DFT results

crystal & space group & case & functional & remark & result \\
\hline
Nb$_2$MoGa$_2$ & P4/mbm, #127 & - & PET-OMAD-S (machine-learned potential) & - & elastic constant C$_{44}$ 129.8 GPa; isotropic Poisson ratio (VRH) 0.297 \\
AgBGeO4 & I-4 & - & r2SCAN & doubtful & m$_h$* (harmonic average over directions) 3.284 m0 \\
BaIn$_2$ & Imma, #74 & - & HSE06 & - & Debye temperature derived from elastic moduli 210.1 K \\
pyrochlore Bi2Sn2O7 & Fd-3m & -2% uniaxial strain along [110] & r2SCAN & - & onset of the high-absorption region (α ≥ 10/μm) 4.020 eV; optical reflectivity at a wavelength of 589 nm 17.11 %; optical constant n at 589 nm 2.411; k (589 nm) 0.000; optical constant n at 193 nm 2.163; k (193 nm) 2.031 \\
TaWNbC$_3$ & P3m1, #156 & - & MS2 & - & electronic DOS in a window of about ±0.2 eV centered on the Fermi energy 0.387 states/eV per atom \\
Ba$_2$HfSe$_4$ & P2$_1$/m, #11 & shear strain of +1.12% between the [100] and [010] directions & r2SCAN & - & conduction-band effective mass 0.65 m0 \\
Sn2ZrPbO6 & P4mm & - & r2SCAN & - & mean atomic volume 14.1 Å3/atom \\
HfZr$_2$Ag & P4/mmm, #123 & - & PET-MAD-S 1.6 (machine-learned potential) & - & elastic constant C$_{44}$ 63.55 GPa; isotropic Poisson ratio (VRH) 0.327; longitudinal acoustic velocity (polycrystalline average) 3.873 km/s; transverse elastic wave velocity in the polycrystal 1.962 km/s; Debye temperature derived from elastic moduli 234.9 K \\
Zr$_2$HfSn$_2$Se$_{10}$ & P3m1, #156 & - & r2SCAN+rVV10 & - & ΔE$_f$ -1.12 eV per atom \\
Sc$_2$Pb & P4/nmm, #129 & - & OFR2 & - & mean atomic volume 23.9 Å3/atom \\
Au$_2$TlInS$_4$ & P222$_1$, #17 & - & PBEsol & - & mean atomic volume 24.1 Å3/atom \\
BaBi$_2$O$_4$ & R$\bar{3}$m, #166 & - & r2SCAN+D3(BJ) & - & mean atomic volume 20.3 Å3/atom \\
FeTi2S4 & Fd-3m & at 4 GPa & r2SCAN & - & total magnetic moment per atom 0.05 μ_B/atom \\
CO$_2$ & Pnma, #62 & at a pressure of 1.5 GPa & LDA & - & conduction-band effective mass 0.98 m0 \\
V$_3$In & Cmcm, #63 & - & PET-OMAD-S (machine-learned potential) & doubtful: it relaxed to a cell whose proportions differ from the given one's by over 8% & lowest optical-branch frequency at the BZ center (negative for an imaginary mode) -106.4 1/cm \\
Na$_4$WO$_5$ & I4, #79 & - & HSE06 & - & mean atomic volume 12.8 Å3/atom \\
NaLi2Rh3Se6 & R-3 & - & PBEsol & doubtful & m$_h$* (harmonic average over directions) 1.294 m0 \\
gamma-Ge3N4 & Fd-3m & -2.4% biaxial strain in the (110) plane, other dimensions held & PET-OMAD-S (machine-learned potential) & - & elastic strain energy 21.58 meV/atom; half-trace of the in-plane stress tensor (compression negative) -15.41 GPa \\
MoNbAs$_3$ & C2/m, #12 & -2.4% (100) biaxial strain & GAM & - & electronic DOS in a window of about ±0.2 eV centered on the Fermi energy 0.494 states/eV per atom \\
Zn$_5$In$_2$O$_8$ & I$\bar{4}$m2, #119 & - & PBEsol & - & mean atomic volume 13.4 Å3/atom \\
Cs$_2$BaCd$_2$Te$_4$ & C2/m, #12 & - & r2SCAN & doubtful & m$_h$* (harmonic average over directions) 0.787 m0 \\
Al2GeSe & I-42d & - & r2SCAN+D3(BJ) & - & ΔE$_f$ -0.41 eV per atom \\
ZrNiSi$_2$ & Pmn2$_1$, #31 & - & r2SCAN & - & density ρ 6.012 g/cm3; ⟨d$_{NN}$⟩ 2.446 Å; a-axis length 3.840 Å; lattice constant b 5.687 Å; lattice constant c 5.212 Å; average nearest-neighbor distance at the 10-coordinate Zr site 2.842 Å \\
WAs & Pnma, #62 & +3% (001) biaxial strain & r2SCAN & - & computed band gap 0.00 eV \\